First-principles data

Within r2SCAN+rVV10, Nb3IBr7 in P3m1 is found to have a magnetic moment per atom of 0.0 μB/atom.
Within DFT-r2SCAN, the Sr-Ni-Ir-Al compound SrNiIrAl5 in Imm2 is found to have an EFG Vzz (Sr) of 6.91 ×10²¹ V/m², a strontium electric field gradient (EFG) asymmetry parameter of 0.19, a magnitude of the Sr quadrupole coupling constant of 50.9 MHz, a frequency of the uppermost Sr NQR line of 8.47 MHz, an EFG Vzz (Ni) of -1.77 ×10²¹ V/m² and a nickel electric field gradient (EFG) asymmetry parameter of 0.57.
K5SrNbP4 (potassium strontium niobium phosphide) in Cc was studied in r2SCAN+rVV10, where its b-axis electron effective mass equals 2.4 m₀, its electron effective mass at 4° from the normal to the ab plane equals 2.8 m₀ and its electron effective mass at 4° from the a axis equals 5.1 m₀.
Within DFT-r2SCAN, the La-Ag-In-Sn compound La2Ag4InSn3 in P-4m2 is found to have an indium 5s occupation number per atom of 1.3, an indium 5s band centre (filled states only, Fermi level at zero) of -5.66 eV, an indium 5p occupation number per atom of 2.3, an indium 5p band centre (filled states only, Fermi level at zero) of -2.95 eV, a tin 5s occupation number per atom of 1.4 and a tin 5s band centre (filled states only, Fermi level at zero) of -7.61 eV.
K2Sn2Si2O7 in P-3m1 was studied in DFT-r2SCAN, where its heat of formation equals -2.4 eV/atom.
Within DFT-r2SCAN, ordered Hf0.5Zr1.5SnN in P3m1 is found to have a theoretical band gap in the presence of spin-orbit coupling of 0.00 eV.
Within DFT-r2SCAN, LiO2 in P21/c is found to have an elastic constant C44 of 11.9 GPa, an elastic constant C55 of 8.9 GPa, an elastic constant C66 of 45.6 GPa, an elastic constant C15 of 14.5 GPa, an elastic constant C25 of 7.3 GPa and an elastic constant C35 of 0.1 GPa.
Rb2CuCo3F12 (rubidium copper cobalt fluoride) in P-1 was studied in r2SCAN+U, where its mean Bader atomic volume of rubidium equals 29.8 Å3, its mean Bader atomic volume of copper equals 8.7 Å3, its mean Bader atomic volume of cobalt equals 7.8 Å3 and its mean Bader atomic volume of fluorine equals 14.7 Å3.
Within DFT-r2SCAN, LiRaPO4 in P31c is found to have an E(VB) − E(VB−1) of 0.00 eV.
Within DFT-r2SCAN, CaYCu2 in P4/mmm is found to have a heat of formation of -0.1 eV/atom.
Ca8Cu3In4N5 (calcium copper indium nitride) in Immm was studied in DFT-r2SCAN, where its (ρλ)_max (worst transport axis) equals 227 ×10⁻¹⁶ Ω m².
Within DFT-r2SCAN, the Zr-Cu-In compound Zr2CuIn in P4/mmm is found to have a DOS at EF of 0.58 per eV per atom.
Within DFT-r2SCAN, the Ir-Zn compound Ir2Zn3 in C2/m is found to have an interband contribution to ε2 at 3 eV of 14 and an interband contribution to ε2 at 5 eV of 9.1.
Within DFT-r2SCAN, CuGa2AsS2 in I-4m2 is found to have a mh* (ab plane) of 0.60 m₀ and a mh* along c of 0.87 m₀.
Within DFT-r2SCAN, the Sc-Pt-Sn compound Sc3Pt4Sn4 in Immm is found to have a tin 5p occupation number per atom of 3.0 and a tin 5p band centre (filled states only, Fermi level at zero) of -3.48 eV.
Ba2MnTiO6 in R-3m was studied in r2SCAN+U, where its effective mass of electrons in the (001) plane equals 18 m₀ and its conduction-band effective mass along c equals 10 m₀.
the Ca-La-In compound CaLaIn2 in I4/mmm was studied in DFT-r2SCAN, where its lanthanum 5d occupation number per atom equals 2.3, its lanthanum 5d band centre (filled states only, Fermi level at zero) equals -1.69 eV, its lanthanum 4f occupation number per atom equals 0.1, its lanthanum 4f band centre (filled states only, Fermi level at zero) equals -0.92 eV, its indium 5s occupation number per atom equals 1.2 and its indium 5s band centre (filled states only, Fermi level at zero) equals -5.37 eV.
Within DFT-r2SCAN, the Pd-Ga compound Pd3Ga in I4/mcm is found to have a plasma frequency of 4.41 eV, an rms electron group velocity at EF of 4.68 ×10⁵ m/s, a ρ0λ product of 12.9 ×10⁻¹⁶ Ω m², a plasma frequency along the direction where it is lowest of 4.31 eV, a largest principal value of ωp of 4.45 eV and a product of resistivity and electron mean free path along the most favourable axis of 12.3 ×10⁻¹⁶ Ω m².
Within DFT-r2SCAN, MnCoSn4 in I4/m is found to have a DOS at EF of 0.22 per eV per atom.
Within DFT-r2SCAN, the Ti-Pd-Au compound Ti2PdAu in P4/mmm is found to have a magnetic moment per atom of 0.0 μB/atom.
KCdSbBr6 in P312 was studied in r2SCAN+rVV10, where its heat of formation equals -1.1 eV/atom.
Within r2SCAN+rVV10, RbMgNpTe3 (rubidium magnesium neptunium telluride) in Cmcm is found to have an occupied Te 5s band centre relative to the VBM of -10.86 eV, a tellurium 5p occupation number per atom of 4.8 and an occupied Te 5p band centre relative to the VBM of -2.45 eV.
Within r2SCAN+rVV10 shifted to the HSE06 gap, K2Y2HfSe6 (potassium yttrium hafnium selenide) in C2/m is found to have an index of refraction at 589 nm for light polarized perpendicular to the ab-plane of 2.35, a refractive index at 589 nm for light polarized along a of 2.63 and a b-axis refractive index at 589 nm of 2.65.
La7Pd5In6Ge3 in P-6 was studied in DFT-r2SCAN, where its heat of formation equals -0.9 eV/atom.